Simulation summary

Compound  Space group  Case  Method  Remark  Result
Si dangling bond (backed by two Si and one O) with added Br near the interface of HfO2/SiO2 on Si(001)  -  0.6 Å into the Si from interface 1, the upper (001) face of Si against SiO2  DFT (r2SCAN)  one site in one model; the site was built around H, so may be tight; a lower structure may be missing; not checked against measurements  detachment energy of bromine as a free atom, with the charge state staying at 0 3.17 eV; Br binding energy with respect to the isolated atom, Fermi energy at the valence-band edge of Si (positive if binding is favourable) 3.06 eV; energy gained on binding a free bromine atom when the Fermi level lies at silicon mid-gap 3.17 eV; Eb vs. free Br atom (EF = EC of Si, positive if bound) 3.17 eV
a-InGaZnO₄  -  O atom (bonded to 2 Ga and 1 Zn; 3.55 Å from the defect) at an O vacancy holding one H (charge +1; as H on metal; the missing O was bonded to 1 Ga and 2 Zn; nearest metals Zn at 1.9 Å, Zn at 2.1 Å, Ga at 2.1 Å, Zn at 2.8 Å and In at 3.3 Å)  DFT (r2SCAN)  such values missed their lab check; a learned potential made the glass; includes a lasting rearrangement of the glass  ¹⁷O C_Q 2.61 MHz; EFG asymmetry parameter η 0.55
m-hafnium(IV) oxide  -  carbon-on-oxygen substitution (C_O), threefold O site, charge -2, no free-carrier scattering, averaged over directions  PBEsol (partly with r2SCAN force constants) + T-matrix and Boltzmann transport  the same calculation in r2SCAN missed its lab check on dopants that give free carriers; the defect's scattering is probably a little low; the host's anharmonic force constants fit less well than usual  300 K lattice thermal conductivity at a defect density of 1E17 cm-3 13.1 W/(m K); lattice thermal conductivity at 300 K for a defect concentration of 1 × 10¹⁸ cm⁻³ 13.1 W/(m K); phononic thermal conductivity at 300 K with 1 × 10¹⁹ defects per cubic centimetre 12.8 W/(m K); lattice thermal conductivity κL (300 K, 1e20 defects/cm³) 10.9 W/(m K); phonon heat conductivity for 1 × 10²¹ defects per cubic centimeter at 300 K 6.27 W/(m K)
polar Pca21 HfO₂ containing 12.5 Al atoms per 100 cation sites and 3.12 compensating vacancies per 100 O sites (dopants successively filling adjacent cation sheets normal to [001])  -  stress-free, Hf28Al4O62 cell  DFT (PBEsol)  not checked against measurements  tr(ε∞)/3 4.88
aluminium  Fm3̄m  random distribution of interstitial nitrogen, 2.9 per 100 lattice sites  DFT (PBEsol)  -  N(EF) 0.39 states/(eV atom)
W(OH)(ads) → WO(ads) + H(ads) on Si-terminated tetragonal WSi₂(112)  -  -  harmonic transition-state theory on RPBE//rev-vdW-DF2  the barrier may be too low, as DFT didn't follow the whole path  log10(kf/s⁻¹) at 200 °C 0.5; log10(kf/s⁻¹) at 300 °C 2.6; log10(kf/s⁻¹) at 400 °C 4.0; log10 of the site-normalized backward rate constant in s⁻¹ at unit coverages, 300 °C -1.8
unmodified gold (111)  -  ordered monolayer of the thiol C11H24S (R-SH → RS* + ½ H2, R = undecyl), 3.92 molecules per nm², 2 per cell  r2SCAN+rVV10 on rev-vdW-DF2 geometries  not checked against measurements; without the herringbone reconstruction  work function of the unfunctionalized surface 5.30 eV
Mg_i in amorphous InGaZnO₄  -  charge +2, mean over cells  DD-PBE0 on r2SCAN geometries  not checked against measurements; a learned potential made the glass  effective migration barrier over 10 Å, measured from the lowest site 2.37 eV
reaction [Ni(H₂O)₆]²⁺ + NO₃⁻ ⇌ [Ni(NO₃)(H₂O)₅]⁺ + H₂O in aqueous solution  -  ligand, in any protonation state: nitrate  PBE0-D3(BJ)/SMD//B3LYP-D4 with no outer waters  the same calculation in ωB97M-V/SMD missed its lab check; the method's mean absolute error on like measurements is 8.8 log units  decadic logarithm of the complexation constant at 25 °C 2.8
Si0.5Ge0.5(100)-(2×1), with one H on each dimer atom  -  etch step (*Ge)2(*GeH)SiF + HF(g) → (*Ge)(*GeH)SiF2 + *GeH (HF breaking the Si-Ge back bond), at the Si that starts bonded to F at 1.61, Ge at 2.38, Ge at 2.39 and Ge at 2.45 Å, whose 2.39 Å bond breaks, 1.22 nm² cell  r2SCAN+rVV10  one random arrangement of the alloy  dipole change Δμ per cell along the outward surface normal (TS minus starting surface) -0.02 e Å; Hirshfeld charge of the reacting Ge in the TS -0.05 e; Hirshfeld charge of the reacting Si in the TS 0.25 e; Hirshfeld charge of the reacting F in the TS -0.09 e; Hirshfeld charge of the reacting H in the TS 0.09 e; dipole change Δμ per cell along the outward surface normal (adsorbed-product state minus starting surface) -0.10 e Å
amorphous In-Ga-Zn oxide (In:Ga:Zn = 2:1:2)  -  O atom (bonded to 1 In, 2 Ga and 1 Zn; 3.90 Å from the defect) at an O vacancy (charge +2; the missing O was bonded to 2 In, 1 Ga and 1 Zn; nearest metals Zn at 2.0 Å, Ga at 2.4 Å, In at 2.4 Å, In at 2.4 Å and Zn at 3.2 Å)  DFT (r2SCAN)  such values missed their lab check; a learned potential made the glass; includes a lasting rearrangement of the glass; the sign means little, as η is near 1  ¹⁷O C_Q 2.87 MHz; EFG asymmetry parameter η 0.99
the reaction SiHI* → SiI* + H* on Si-terminated Mo5Si3(110)  -  -  rev-vdW-DF2  not checked against measurements  reaction energy with each species adsorbed separately -0.25 eV
Cu2Cd Laves phase  P63/mmc  -  LAK  not checked against measurements  AFS (sum of spin-up and spin-down) 31.7 Å⁻²; mean Fermi velocity vF 9.36 ×10⁵ m/s; N(EF) 0.339 states/(eV atom)
zinc monoxide  -  aluminum interstitial defect (Alᵢ), with the pure elements as reservoirs  hybrid DFT (HSE06)  a lower state may be missing; not checked against measurements  formation energy with the Fermi level at midgap -2.41 eV; stable charge state q at midgap EF 3 e; E_f(q = +3, EF = E_VBM) -6.22 eV
cleavage of the Si–N bond of the silicon nitride cluster model Si(NH₂)₃-N(SiH₃)₂ by HF in aqueous solution  -  3 further explicit waters, etchant at 1 mol/L, associative path  LC-ωPBE-D3(BJ)/SMD//B3LYP-D4  this method missed its lab check; the change with temperature is unreliable; probably overstates the barrier, as another protonated group would leave first; ωB97M-V's Si-N barriers are far below those from measured etch rates  log10 of the per-bond transition state theory rate in s⁻¹ at 80 °C in 1 M etchant 1.5
hydroxylated α-Al2O3(0001), with 15.3 bridging OH per nm²  -  C atom (bonded to 3 H and O; one of 4 alike) of intact adsorbed Hf(OMe)4, coverage 0.73 per nm²  HSE06 ΔSCF on r2SCAN+rVV10 geometries  its lab check passed, but had no case like this  C 1s BE (vs. E_vac of the adsorbate-free surface, one-point calibration to experiment) 289.91 eV
gas-phase DEA pathway from ZnCl₂(AsH₃) to Cl plus a ZnCl(AsH₃)⁻ ion consisting of weakly bound subunits  -  -  r2SCAN-D4//ωB97X-D3(BJ)  not checked against measurements  thermodynamic threshold (T = 0 K) 2.45 eV
N on O's site in amorphous In-Ga oxide (In:Ga = 3:1)  -  at an O site originally bonded to In at 2.06 Å, In at 2.07 Å, In at 2.10 Å  DD-PBE0  a learned potential made the glass; not checked against measurements, and a related check on crystals missed; a single hole may be bound too weakly; one site in one model  donor ionization energy (1+/0) 0.73 eV; E_CBM - E(0/1−) 0.02 eV; E(1+/0) - E_VBM 2.26 eV; acceptor ionization energy (0/1−) 2.97 eV
Co  P63/mmc  free-standing 2.97 nm thick (0001) film, 15 atomic layers  RPBE on rescaled PBEsol geometries  -  largest local magnetic moment on any atom 1.77 μB; minimum atomic magnetic moment m_min (negative when opposite to the largest moment) 1.66 μB; net magnetic moment per 15-atom cell (sum of atomic moments) 25.29 μB
copper  Fm3̄m  suspended 0.63 nm diameter [110]-oriented nanowire, 7 atoms per repeat, 300 K, current along the wire, by projection on atomic spheres  DFT (r2SCAN)  -  relative contribution of under-coordinated atoms to the ballistic conductance 85.0 %
gaseous InH2(iPr)  -  name: dihydrido(isopropyl)indium  CCSD(T)//ωB97X-D3(BJ)  not checked against measurements  IE_v 8.91 eV; adiabatic ionization energy 7.89 eV; VEA 0.23 eV; electron affinity E(optimized neutral) − E(optimized anion) 0.55 eV; first VDE of the corresponding monoanion 1.16 eV
dissociative electron capture by gaseous MnI₂ to give MnI + I⁻  -  -  r2SCAN-D4//ωB97X-D3(BJ)  not checked against measurements  thermodynamic threshold (T = 0 K) 0.24 eV
isolated neutral Co–Ru atom pair  -  lowest electronic state found, spin-unrestricted  scalar-relativistic Hartree-Fock  unlike r2SCAN's  net number of unpaired spins at a separation of 1.4 Å 3; net number of unpaired spins at a separation of 1.6 Å 5; net number of unpaired spins at a separation of 1.8 Å 7; net number of unpaired spins at a separation of 2 Å 7
gas-phase reaction Al(CH3CH(CH2)CH3)2F → Al(CH3CH(CH2)CH3)F + CH3CH(CH2)CH3  -  -  r2SCAN-D4//PBE0-D3(BJ)  not checked against measurements  enthalpy of reaction at 298 K 299.9 kJ mol⁻¹
free-standing (1̄11) slab of monoclinic (P21/c) ZrO₂ with 5 cation layers  -  with 4 H2O taken up on each face per 44 Å² cell  r2SCAN+rVV10  not checked against measurements; some molecules are loosely bound and turn easily; sensitive to the arrangement of H  absolute value of the vacuum-level discontinuity across the film 0.00 eV; ΔIP vs. bare film (bulk VBM reference, mean of both surfaces) -1.60 eV
Si₃H₈* on Ni–Si-terminated NiSi(111) with 1.9 preadsorbed Cp groups per nm²  -  1.54 nm² cell  optB88-vdW//rev-vdW-DF2  the same calculation in rev-vdW-DF2 missed its lab check on clean surfaces  ΔE_ads (negative for stable adsorption) -0.79 eV
the reaction star-C4* → CCC* + C* on Mo(321)  -  star-C4: three bare carbon atoms around a fourth  harmonic transition-state theory on RPBE//rev-vdW-DF2  -  log10(kf/s⁻¹) at 200 °C 11.4; log10(kf/s⁻¹) at 300 °C 11.7; log10(kf/s⁻¹) at 400 °C 12.0; log10 of the site-normalized backward rate constant in s⁻¹ at unit coverages, 300 °C 0.2
wurtzite GaN with 16.7% Mg and 16.7% Zr on the cation sublattice  -  (0001) film at +2% biaxial strain, one quasi-random Ga32Mg8Zr8N48 cell  r2SCAN+rVV10  -  cell volume divided by the number of cation sites 24.87 Å³; lattice constant ratio (c/a) 1.524; ū (cell-averaged internal parameter) 0.3930; in-plane film stress, averaged over the two in-plane directions (tensile > 0) 5.8 GPa
5-fold site of α-AlF₃(011̄2)  -  reaction Al(en)* + 3 F* → Al vacancy + AlF3(en)(g) (en = ethylenediamine) at a top Al atom (originally bonded to 5 F), 1.92 nm² cell  RPBE//r2SCAN+rVV10  not checked against measurements  energy required for desorption of the etch product 3.52 eV
reaction NH₃* + Br* → NH₂* + HBr* on Si-terminated TaSi₂(101̄2)  -  -  harmonic transition-state theory on RPBE//rev-vdW-DF2  -  200 °C forward rate constant per site at unit coverages, log10(k/s⁻¹) 0.9; 300 °C forward rate constant per site at unit coverages, log10(k/s⁻¹) 3.1; 400 °C forward rate constant per site at unit coverages, log10(k/s⁻¹) 4.6; log10 of the site-normalized backward rate constant in s⁻¹ at unit coverages, 300 °C 8.0
amorphous In-Ga-Zn-O (In:Ga:Zn = 2:3:1)  -  O atom (bonded to 3 Ga and 1 Zn; to 2 Ga and 1 Zn without the defect; 3.01 Å from the defect) at interstitial H (charge -1; as H on metal; nearest metals Zn at 1.6 Å, Ga at 1.9 Å, Zn at 2.3 Å, Ga at 2.8 Å and Ga at 3.0 Å)  DFT (r2SCAN)  not checked against measurements; a learned potential made the glass; usually not the lowest form at this charge; without the cell's charged background, about 0.2 eV higher per unit of positive charge; with the core hole its sign may differ  O 1s BE shift (initial state only) vs. mean O BE of the defect-free film -0.12 eV; initial-state O 1s core-level binding energy shift relative to the same atom in the defect-free structure -0.31 eV
the gas-phase reaction TaEt2 → TaEt + Et  -  -  a collision-limit estimate on PBE0-D3(BJ)  not checked against measurements  log10 of the upper-bound first-order rate constant (s⁻¹) in the high-pressure limit at 200 °C -13.4; log10 of the upper-bound first-order rate constant (s⁻¹) in the high-pressure limit at 300 °C -7.6; log10 of the upper-bound first-order rate constant (s⁻¹) in the high-pressure limit at 400 °C -3.5